Calculated properties

formula; symmetry; system; functional; result
PbGeS3; -; sheet; revPBE+D3(BJ); conduction band minimum below the vacuum level 3.48 eV
rhombohedral Al4Hf3C6; R-3m; tin-on-aluminum substitution (site 1 of 2), x_Sn = 25%; GGA-PBE; "unit-cell parameter a 3.358 Å; c-axis length 50.25 Å; average distance from the dopant site to its 4 nearest neighbors 2.207 Å; relative variation of the volume per atom 4.730 %"
cubic CsAlO2; Fd-3m; germanium-on-aluminum substitution, substitution level 1/8; BLYP; "total spin moment m_s of the cell 0.926 μ_B; largest local spin magnetic moment μ_spin 0.250 μ_B"
chalcopyrite MgSiP2; I-42d; -; GGA-PBEsol; formation energy per atom -0.42 eV atom⁻¹